## rutile tin(IV) oxide in P4$_2$/mnm, No. 136
PBE+D3(BJ) results
ΔE (vs. P6222 phase): -500.8 meV/atom